We ran MACE-MPA-0 (machine-learned potential) on TiPt<sub>2</sub>IrSi<sub>4</sub> (space group Pm) (remark: without LO-TO splitting) and found that its ω<sub>max</sub>(Γ) is 368 cm⁻¹.
When Ge<sub>2</sub>SiC (space group Cm) is calculated with PET-MAD-S 1.6 (machine-learned potential), the cell volume per atom is 16.0 Å³ per atom.
When a two-dimensional structure of Mo<sub>2</sub>SSe<sub>3</sub> (biaxially strained in plane by +1.6%) is calculated with HSE06@PBE (remark: doubtful), the electron affinity (EA) is 4.04 eV.
When YPd3N2I2 (space group Cc) is calculated with GGA-PBE, the enthalpy of formation is -0.20 eV atom⁻¹.
We ran PBE+D3(BJ) on Bi<sub>6</sub>S<sub>2</sub>Se<sub>3</sub>Te<sub>4</sub> (space group Cm) and found that its cell volume per atom is 29.8 Å³ per atom.
When a sheet of WMoTe4 is calculated with rev-vdW-DF2, the valence band maximum below the vacuum level is 4.83 eV.
We ran GGA-PBE on GeSi<sub>2</sub>O<sub>6</sub> (space group C2) (under uniaxial strain of +2% in the [100] direction) (remark: without LO-TO splitting) and found that its ω<sub>max</sub>(Γ) is 1083 cm⁻¹.
When HfZrO<sub>4</sub> (space group P-4m2) (+1.6% uniaxial deformation along [110], cell otherwise fixed) is calculated with GGA-PBE, the theoretical smallest valence-to-conduction band gap at the same k-point is 4.227 eV.
When Ti<sub>2</sub>Se (space group P-3m1) is calculated with MS2, the mean carrier speed at the Fermi energy is 1.944 10⁵ m/s.
We ran AM05 on InAl5N6 (space group R3) and found that its theoretical smallest valence-to-conduction band gap at the same k-point is 2.940 eV.
When ScInN<sub>2</sub> (space group R-3m) (P = 8 GPa) is calculated with r²SCAN (remark: without LO-TO splitting), the ω<sub>max</sub>(Γ) is 629 cm⁻¹.
When MnCo<sub>7</sub> (space group P4/mmm) (+4.5% uniaxial deformation along [100], cell otherwise fixed) is calculated with GGA-PBEsol, the electronic density of states near the Fermi level (within about 0.2 eV) is 1.512 states/eV per atom, the spin polarization near E<sub>F</sub> is -29.28 % and the uniaxial normal stress (compression negative) is 8.985 GPa.
We ran optB88-vdW on WCr<sub>3</sub>O<sub>8</sub> (space group Pm) and found that its electronic density of states near the Fermi level (within about 0.4 eV) is 0.333 states/eV per atom, its spin polarization near E<sub>F</sub> is 76.03 % and its largest atomic spin magnetic moment is 2.564 μ_B.
We ran GGA-PBEsol on Cd<sub>2</sub>CrO<sub>4</sub> (space group Fmmm) (remark: not the ground state) and found that its cell volume per atom is 11.4 Å³ per atom.
We ran PET-OMat-S (machine-learned potential) on Co<sub>2</sub>RuPd<sub>2</sub>Si<sub>5</sub> (space group P4mm) and found that its lowest optical-branch frequency at the BZ center (negative for an imaginary mode) is 15.36 cm⁻¹.
When ZrTa<sub>2</sub>C<sub>3</sub> (space group C2/m) (C2/m configuration) is calculated with GGA-PBEsol (remark: doubtful: it includes the strain energy of another functional's geometry), the total energy with respect to the Immm-ordered phase is -9.750 meV/atom.